r²SCAN predicts that tetragonal BiNbTi₂ (space group #131) has a density of 8.74 g/cm³, an energy above competing phases of 77 meV/atom, a cohesive energy of 4.63 eV/atom and a states at Fermi level of 0.75 per eV per atom.
r²SCAN gives hexagonal NiCa₂B (space group #187) a density of 3.20 g/cm³, a cohesive energy of 3.86 eV/atom and a states at Fermi level of 0.339 per eV per atom.
r²SCAN predicts that hexagonal Zr₁₄Te₁₃ (space group #187) (ISPIN = 1) has a density of 7.42 g/cm³, a cohesive energy of 4.98 eV/atom and a states at Fermi level of 0.491 per eV per atom.
r2SCAN+rVV10 gives Sr3In7Sn4 (space group Immm) a density of 6.34 g/cm³, an energy above competing phases of 37 meV/atom, a cohesive energy of 3.12 eV/atom and a states at Fermi level of 0.36 per eV per atom.
r²SCAN gives monoclinic In₆Se₇ (space group #11) a density of 6.01 g/cm³, an energy above competing phases of 40 meV/atom and a cohesive energy of 3.11 eV/atom.
r2SCAN+rVV10 predicts that B1 ScN has a density of 4.33 g/cm³ and a cohesive energy of 6.75 eV/atom. Experiment gives it a density of 4.21 g/cm³ (cubic, theoretical (fully dense) density) and a cohesive energy of 6.7 eV per atom (rock-salt).
r2SCAN+D4 gives TbBi2O4Br (space group P4/mmm) a density of 8.67 g/cm³ and an energy above competing phases of -86 meV/atom.
r²SCAN gives tetragonal Nb₄N₅ (space group #87) a density of 7.24 g/cm³, an energy above competing phases of 26 meV/atom, a cohesive energy of 6.75 eV/atom and a states at Fermi level of 0.20 per eV per atom.
r2SCAN+rVV10 gives cubic In₂CdS₄ (space group #227) a density of 4.86 g/cm³, an energy above competing phases of -43 meV/atom and a cohesive energy of 3.51 eV/atom. Measurements on it find a density of 4.93 g/cm³ (spinel).
r²SCAN gives NaCl-type ThC a density of 10.51 g/cm³, a cohesive energy of 7.19 eV/atom and a states at Fermi level of 0.395 per eV per atom. As measured, it has a density of 10.67 g/cm³ (NaCl type, X-ray density) and a cohesive energy of 1435 kJ/mol (heats of formation).
r²SCAN predicts that cubic Mg₂BiO₄ (space group #227) has a density of 6.21 g/cm³, an energy above competing phases of 58 meV/atom and a cohesive energy of 4.54 eV/atom.
r2SCAN+rVV10 gives orthorhombic IrNbTe₅ (space group #63) a density of 8.01 g/cm³, an energy above competing phases of 68 meV/atom, a cohesive energy of 4.19 eV/atom and a states at Fermi level of 0.40 per eV per atom.
r2SCAN+rVV10 gives monoclinic BaTiAs₂O₈ (space group #12) a density of 4.43 g/cm³, an energy above competing phases of -3 meV/atom and a cohesive energy of 5.34 eV/atom.
r2SCAN+rVV10 predicts that hexagonal Zn₅Ca (space group #191) has a density of 6.05 g/cm³, an energy above competing phases of -19 meV/atom, a cohesive energy of 2.03 eV/atom and a states at Fermi level of 0.30 per eV per atom.
HSE06 gives La7Y24InO48 (space group R-3) a density of 5.35 g/cm³ and an energy above competing phases of 27 meV/atom.
r2SCAN+rVV10 predicts that orthorhombic InScS₃ (space group #70) has a density of 3.90 g/cm³, an energy above competing phases of 52 meV/atom and a cohesive energy of 4.66 eV/atom.